{"compound": "amorphous In-Ga-Zn-O (In:Ga:Zn = 3:2:1)", "system": "O atom (bonded to 3 In; to 4 In without the defect; 3.95 Å from the defect) at an O vacancy (charge 0; the missing O was bonded to 2 In and 2 Ga; nearest metals In at 1.9 Å, Ga at 2.2 Å, In at 2.3 Å, Ga at 2.4 Å and In at 2.9 Å)", "method": "HSE06 on r2SCAN geometries", "remark": "such values missed their lab check; a learned potential made the glass", "quadrupole coupling C_Q of ¹⁷O [MHz]": 3.76}
{"compound": "AbA-CbC-stacked bilayer of Janus MoSSe (S-Mo-Se, bottom to top) on MoSe₂", "system": "registry given bottom first, anions in caps, strained to a shared lattice constant a", "method": "optB86b-vdW", "remark": "not checked against measurements", "electrostatic potential step (vacuum above minus below) [mV]": 615.2, "interlayer shear mode of rigid layers [cm-1]": 14.9, "interlayer breathing mode of rigid layers [cm-1]": 28.6}
{"compound": "Si–Si bond rupture in aqueous medium with HF as the etching species (silicon represented by the cluster Si(OH)F₂–SiH₃)", "system": "3 added explicit waters, c(etchant) = 1 mol/L, along the associative path", "method": "ωB97M-V/SMD//B3LYP-D4", "remark": "this method missed its lab check", "Gibbs energy of the reactant complex relative to the separated reactants (25 °C) [kJ/mol]": 23.0, "Gibbs energy of the first transition state relative to the separated reactants (Si-F forms and 2 H transfers, 25 °C) [kJ/mol]": 34.0, "Gibbs energy of the first intermediate relative to the separated reactants (adduct, 25 °C) [kJ/mol]": 17.4, "Gibbs energy of the second transition state relative to the separated reactants (Si-Si breaks, 25 °C) [kJ/mol]": 96.4, "Gibbs energy of the second intermediate relative to the separated reactants (with the bond broken and a new group on the center, 25 °C) [kJ/mol]": 77.6, "Gibbs energy of the third transition state relative to the separated reactants (3 H transfers, 25 °C) [kJ/mol]": 78.1}
{"compound": "a-In-Zn-O (In:Zn = 1:5) containing an O_i defect", "system": "charge 0, as a peroxide ion, with O bonded to Zn at 1.96 Å, Zn at 2.01 Å, Zn at 2.17 Å, and O bonded to Zn at 2.05 Å, In at 2.20 Å", "method": "r²SCAN", "remark": "a learned potential made the glass", "O-O bond length [Å]": 1.520, "highest harmonic wavenumber of the defect's atoms, with the host held [cm-1]": 819, "mean Bader charge of that O [e]": -0.72}
{"compound": "S at the symmetric Σ9 (221)[11̄0] tilt GB in Ir (fcc)", "system": "occupying Ir lattice sites, 2.25 solutes per nm²", "method": "PBEsol + Landauer transport", "remark": "the same calculation in r2SCAN missed its lab check on pure metals' clean boundaries; may not be converged", "specific resistance added to the clean boundary's [fΩ m²]": 0.068, "specific resistance [fΩ m²]": 0.678, "mean electron reflection probability [%]": 57.3, "Landauer conductance per area [×10¹⁵ S/m²]": 0.8445}
{"compound": "the gas-phase reaction TaCl3(NMe2)2 → TaCl3(NMe2) + NMe2", "method": "ωB97M(2)//PBE0-D3(BJ)", "remark": "not checked against measurements", "bond dissociation enthalpy at 298 K [kJ/mol]": 309.5}
{"compound": "molybdenum phosphide (MoP)", "space_group": "P6̄m2", "system": "free-standing 0.8 nm thick (0001) film, 5-layer slab, P-terminated on both sides", "method": "r²SCAN", "remark": "this method missed its lab check on elements' work functions", "work function [eV]": 5.65}
{"compound": "a-Si₃N₄ surface bearing 4.3 NH₂ groups and 4.3 NH groups per nm²", "system": "reaction N-H* + MoCl5 → N-MoCl4* + HCl at a full inhibitor layer of 1,2,4-triazole (bound by triazole + NH2* → C2H2N3* + NH3; 3.4 per nm²), less one molecule per cell,, surface cell area 1.16 nm²", "method": "HSE06-D3(BJ)//r2SCAN+rVV10", "remark": "not checked against measurements; its edge-sharing tetrahedra may be unusually reactive; one patch of a glass that a learned potential made; the slab has a lower form", "reaction energy (from the separated reactants to the adsorbed products) [eV]": -0.66, "reaction energy (from the separated reactants to the separated products) [eV]": -0.41}
{"compound": "Ga₂O₃ (amorphous)", "system": "O atom (bonded to 3 Ga at 1.85 to 1.86 Å), quenched sample no. 4, free of defects", "method": "r2SCAN with semicore states", "remark": "such values missed their lab check; a learned potential made the glass", "quadrupole coupling C_Q of ¹⁷O [MHz]": 5.88}
{"compound": "bare TiN(100)", "system": "reaction [C5H7O2]* + Ru(PhEt)(Et-chd) → [C5H7O2]Ru(PhEt)* + Et-chd (Ru(PhEt)(Et-chd) = (1-ethyl-1,4-cyclohexadiene)(ethylbenzene)ruthenium) at a full inhibitor layer of acetylacetone (enol) (bound by Hacac → C5H7O2* + ½ H2; 3.4 per nm²), less one molecule per cell,, 1.78 nm² cell, gas at 10 Pa", "method": "transition-state theory on rev-vdW-DF2//r2SCAN+rVV10", "remark": "not checked against measurements; a higher saddle may lie on the way; from a constrained structure, not a true saddle; with estimated vibrations", "log10 of the reaction probability per collision (250 °C)": -23.8}
{"compound": "aqueous cleavage of the Ge-Ge bond of Ge(OGeH3)3-GeH3 (a cluster model of germanium under its native oxide) by water", "system": "3 additional explicit water molecules, pure water, associative mechanism", "method": "ωB97M-V/SMD//B3LYP-D4", "remark": "this method missed its lab check; in ωB97M-V/SMD it lies below a neighboring minimum, so is no barrier from that side", "Gibbs energy of the first transition state relative to the separated reactants (Ge-O forms and 2 H transfers, 25 °C) [kJ/mol]": 89.8}
{"compound": "the gas-phase reaction WF6 + Si(OH)(OSiH3)3 → W(OSi(OSiH3)3)F5 + HF", "system": "second reactant: a molecular model of a lone silanol; surface modeled: silica", "method": "PW6B95-D3(BJ)//ωB97X-D3(BJ)", "remark": "not checked against measurements", "activation enthalpy at 298 K (from separated reactants, singlet path) [kJ/mol]": 43.1}